First-principles data

- KFe(SO4)2 (space group No. 12): r²SCAN+U elastic constant C46 0.4 GPa